Q: What does transition-state theory on RPBE with r2SCAN+rVV10's prefactor give for Mn/Cu(110) (single adatom, 1.5% biaxial compression) (remark: not checked against measurements)?
A: The rate per path of hopping in the easiest direction (25 °C) is 6.4e+09 s⁻¹, the rate per path of hopping in the easiest direction (100 °C) is 2e+10 s⁻¹ and the rate per path of hopping in the easiest direction (250 °C) is 7.5e+10 s⁻¹.

Task: estimate the r2SCAN meta-GGA result for an In atom (with a share of the trapped electrons; neighbours O at 2.18, 2.18 and 2.21 Å; nearest metal Zn at 2.76 Å; 2.22 Å from the defect) at an O vacancy (charge 0; the missing O was bonded to 1 In and 3 Zn; nearest metals Zn at 1.9 Å, In at 2.2 Å, Zn at 2.3 Å, Zn at 2.3 Å and In at 3.3 Å) in amorphous In-Zn mixed oxide with a molar In-to-Zn ratio of 2:1 (remark: a learned potential made the glass; includes a lasting rearrangement of the glass).
Answer: gain of s electrons in the atom's sphere (relative to the same atom without the defect) 0.20

Task: estimate the HSE06 on r2SCAN geometries result for an O atom (bonded to 1 Ga and 3 Zn; 2.57 Å from the defect) at an O vacancy (charge 0; the missing O was bonded to 2 Ga and 2 Zn; nearest metals Ga at 1.2 Å, Ga at 1.6 Å, Zn at 2.4 Å, Zn at 2.4 Å and Zn at 3.4 Å) in amorphous Ga-Zn mixed oxide with a molar Ga-to-Zn ratio of 1:1 (remark: such values missed their lab check; a learned potential made the glass).
Answer: quadrupole coupling C_Q of ¹⁷O -3.15 MHz

Q: What does ωB97X-D3(BJ) give for the gas-phase abstraction Pt(MeCp)(CH3)3 + Br → Pt(cyclo[C(CH2)CHCHCHCH])(CH3)3 + HBr?
A: The activation entropy at 298 K and 1 bar (from separated reactants, doublet path) is -126.7 J/(mol K) and the zero-point contribution to the activation enthalpy (from separated reactants, doublet path) is -16.6 kJ/mol.

Q: What does DFT (PBEsol) give for Si diffusion along the coincidence interface of W(001) with TiN(001) (matched at 8:9 surface cells, rotated by 45°, TiN strained by -0.2% and -0.2%) (remark: the same calculation in r2SCAN missed its lab check; an idealized interface)?
A: The energy of the substitutional Si above the most stable state of Si there is 0.29 eV, the energy of the pair of substitutional Si and a vacancy on W sites above the most stable state of Si there is 1.12 eV and the energy of the Si interstitial or interstitialcy above the most stable state of Si there is 0.00 eV.

Q: What does r2SCAN meta-GGA give for Cl at a vacancy of Al near Al on Zr's site in ZrAl intermetallic (space group Cmcm, orthorhombic) (remark: may depend on the cell's size)?
A: The distance from the Cl defect atom to the nearest Al site of the perfect lattice is 0.75 Å.

Q: What does r2SCAN+rVV10 give for Mn5 adsorbed on single-layer 1T-HfS₂ (most stable structure located, not reacted with the substrate) (remark: this method missed its lab check)?
A: The binding energy per atom against isolated adatoms (positive if bound) is -0.13 eV, the energy to detach one atom as an isolated adatom is 0.15 eV, the binding energy per atom against free atoms (positive if bound) is 2.27 eV and the energy to split into adsorbed clusters of 3 and 2 atoms is 0.72 eV.

Task: estimate the LAK on r2SCAN geometries result for an O atom (bonded to 1 Ga and 3 Zn; 3.25 Å from the defect) at an O vacancy (charge 0; the missing O was bonded to 3 Ga; nearest metals Ga at 1.4 Å, Ga at 1.7 Å, Ga at 2.4 Å, Zn at 3.4 Å and Zn at 3.7 Å) in amorphous Ga-Zn mixed oxide with a molar Ga-to-Zn ratio of 1:2 (remark: such values missed their lab check; a learned potential made the glass; includes a lasting rearrangement of the glass).
Answer: quadrupole coupling C_Q of ¹⁷O -1.98 MHz

Q: What does LAK on r2SCAN geometries give for Zn₂SnO₄ (P₄₁₂₂) with a 1.56% H fraction on the O sublattice (7.7×10²⁰ cm⁻³) (neutral charge state, periodic dopant images, 3 Zn and 1 Sn nearest neighbours, cell held at the pristine r2SCAN lattice, site symmetry 1, SOC neglected) (remark: the same calculation in HSE06 missed its lab check)?
A: The computed change in the band gap (undoped host with as many electrons in jellium) is -0.004 eV, the rise of the absorption edge (undoped host with as many electrons in jellium) is 0.940 eV, the optical effective mass (undoped host with as many electrons in jellium) is 0.399 m_e and the unscreened plasma energy (undoped host with as many electrons in jellium) is 1.63 eV.

Task: estimate the r2SCAN meta-GGA result for an In atom (bonded to 6 O at 2.10 to 2.36 Å) in amorphous indium gallium zinc oxide with an atomic ratio of In:Ga:Zn = 3:2:1 (pristine, quenched model 8) (remark: such values missed their lab check, which had only other elements; a learned potential made the glass).
Answer: quadrupole coupling C_Q of ¹¹⁵In 243 MHz and field-gradient asymmetry η 0.16

Q: What does r2SCAN+rVV10 give for C₂H₄ adsorption on Ge(100)-2×1 with a single Cl on each atom of every dimer (coverage 0.78 × 10¹⁴ cm⁻², molecular state) (remark: at best metastable, as a reacted form is lower in r2SCAN+rVV10)?
A: The deformation energy of the surface is 0.00 eV, the deformation energy of the adsorbate is 0.00 eV, the interaction energy of the deformed adsorbate and surface is -0.17 eV, the nonlocal dispersion term of the adsorption energy is -0.10 eV, the zero-point energy change on adsorption is 0.02 eV and the highest harmonic wavenumber of the adsorbate is 3223 cm-1.

Task: estimate the B3LYP-D4/C-PCM result for the second intermediate in the aqueous cleavage of the Si-Si bond of SiHF-Si on an edge of a ten-atom cage cut from silicon and capped with H, as on a (100) face (a cluster model of silicon) by water (helped by NH3) (3 further explicit waters, etchant at 1 mol/L, associative path; at this point: with the bond broken and a new group on the center).
Answer: Si-Si distance (bond to the leaving group) 4.182 Å, Si-O distance (new bond) 1.646 Å and angle between the new bond and the bond to the leaving group 43 degrees

Task: estimate the PBEsol (partly with r2SCAN force constants) + T-matrix and Boltzmann transport result for Zn on Si's site in beta-Si3N4 (space group P63/m) (neutral, 2 unpaired electrons, 1e20 defects/cm³, averaged over directions) (remark: the same calculation in r2SCAN missed its lab check; leaves out scattering by the defect's spin or reorientation; may not be converged in the phonon mesh; this method makes the pure crystal's conductivity far too high; the force constants are rough; sensitive to a small gap between the defect's levels).
Answer: lattice thermal conductivity at 200 K 71.0 W/(m K), lattice thermal conductivity at 400 K 44.1 W/(m K) and lattice thermal conductivity at 600 K 33.2 W/(m K)

Task: estimate the LAK on r2SCAN geometries result for an O atom (bonded to 1 In and 2 Ga; 3.75 Å from the defect) at an O vacancy holding one H (charge +1; as H on metal; the missing O was bonded to 1 In and 2 Ga; nearest metals Ga at 1.6 Å, Ga at 2.0 Å, In at 2.5 Å, Ga at 3.3 Å and Ga at 3.6 Å) in amorphous In-Ga mixed oxide with a molar In-to-Ga ratio of 1:5 (remark: such values missed their lab check; a learned potential made the glass).
Answer: quadrupole coupling C_Q of ¹⁷O 5.33 MHz

Task: estimate the harmonic transition-state theory on r2SCAN+rVV10//rev-vdW-DF2 result for the reaction Al(dmap)I2* → Al(dmap)I* + I* on Al/Ni-terminated NiAl(110) (dmap: 1-dimethylamino-2-propoxide) (remark: the same calculation in rev-vdW-DF2 missed its lab check on barriers; a bond is so stretched that an adsorbate may be little more than its pieces; the barrier may be too low, as DFT didn't follow the whole path).
Answer: log10 of the forward rate constant in s⁻¹ (200 °C) 11.3, log10 of the forward rate constant in s⁻¹ (300 °C) 11.5 and log10 of the forward rate constant in s⁻¹ (400 °C) 11.6

Q: What does HSE06 on r2SCAN geometries give for an O atom (neighbours In at 2.15 Å (which has 5 O), In at 2.16 Å (6 O), In at 2.25 Å (4 O), In at 2.34 Å (5 O); 2.33 Å from the defect) at an O vacancy (charge 0; the missing O was bonded to 4 In; nearest metals In at 1.7 Å, In at 2.2 Å, In at 2.3 Å, In at 2.6 Å and In at 3.8 Å) in non-crystalline In₂O₃ (remark: such values missed their lab check; a learned potential made the glass; it may ionize in a larger cell; includes a lasting rearrangement of the glass)?
A: The quadrupole coupling C_Q of ¹⁷O is -3.02 MHz and the field-gradient asymmetry η is 0.20.

Task: estimate the rev-vdW-DF2 result for Zn_6 cluster on the clean MgO(100) surface (not reacted with the substrate) (remark: the same calculation in r2SCAN+rVV10 missed its lab check; a larger cell may hold a lower, longer shape; the flat form isn't level).
Answer: energy of the heaped or upright form less the flat-lying form -0.01 eV

Task: estimate the r2SCAN meta-GGA result for the Oᵢ defect in RuTi intermetallic (space group Pm-3m, cubic) (energetically preferred site, O with 2 Ru and 4 Ti neighbors, H₂O as the O source, H₂ released) (remark: not checked against measurements).
Answer: solution energy (without zero-point energy) 0.92 eV and solution energy (with zero-point energy) 0.70 eV

Q: What does r2SCAN meta-GGA give for the Fe_{Pb} defect in lead zirconium oxide (space group Pbam, orthorhombic) (Wyckoff site 4g, coordinated by 4 O atoms, average bond length 2.50 Å)?
A: The local moment on the Fe atom (charge +3, in its PAW sphere) is 2.90 μB, the local moment on the Fe atom (charge +2, in its PAW sphere) is 3.06 μB, the local moment on the Fe atom (charge +1, in its PAW sphere) is 2.72 μB, the local moment on the Fe atom (charge 0, in its PAW sphere) is 3.57 μB, the local moment on the Fe atom (charge -1, in its PAW sphere) is 3.00 μB and the local moment on the Fe atom (charge -2, in its PAW sphere) is 2.33 μB.

Q: What does r2SCAN molecular dynamics give for the recoil ejection of O from the surface of chlorinated HfO₂(-111) (monoclinic) with 2.3 terminal Cl and 6.9 bridging Cl per square nanometre (kick 50° from the outward normal at a random open azimuth to the O atom with 3 O-Hf bonds to the surface, 2.20 Å below the highest atom, 1.31 nm² cell at 0 K, single trajectory after a 14.02 eV recoil) (remark: may be off, as the trajectory didn't conserve energy well)?
A: The kinetic energy of the O along the normal (at 6.41 fs) is 5.48 eV, the kinetic energy of the O along the normal (at 12.99 fs) is 3.68 eV, the kinetic energy of the O along the normal (at 22.59 fs) is 1.49 eV, the kinetic energy of the O along the normal (at 36 fs) is 1.08 eV, the kinetic energy of the O along the normal (at 49.25 fs) is 0.88 eV and the kinetic energy of the O along the normal (at 69.83 fs) is 0.26 eV.

Task: estimate the HSE06 hybrid DFT result for wurtzite GaN with Sr on 8.33% of the cation sites and Zr on 8.33% of the cation sites (stress-free, one quasi-random Ga40Sr4Zr4N48 cell) (remark: this method missed its lab check).
Answer: computed band gap (counting any defect levels) 2.64 eV

Task: estimate the RPBE on PBEsol geometries result for Ti on Nb's site at the 1/2⟨111⟩ edge dislocation in Nb (space group Im-3m) (Burgers vector 1/2⟨111⟩, line along ⟨112⟩, glide plane (110), one defect per 8.0 Å of line) (remark: the same calculation in r2SCAN missed its lab check in other metals).
Answer: binding energy to the dislocation (positive if they attract) 0.25 eV

Q: What does r2SCAN meta-GGA give for nickel disilicide (space group Fm-3m, cubic) (C1 fluorite lattice, fully relaxed shear along [110] on the (001) plane) (remark: past the peak, where the crystal may have given way; past the first instability in r2SCAN)?
A: The distance between the Si-Si neighbours that the load stretches most (at 40.2% shear strain) is 2.913 Å.

Q: What does HSE06 hybrid DFT give for P on S's site in zinc-blende ZnS (space group F-43m) (net spin 0 μB at charge +3 and 1 μB at charge +2) (remark: it has rearranged away from the named sites; one charge is never the lowest (negative U); from an extrapolated curve; such values missed their lab check)?
A: The relaxation energy (charge +3, from the geometry of charge +2) is 1.18 eV.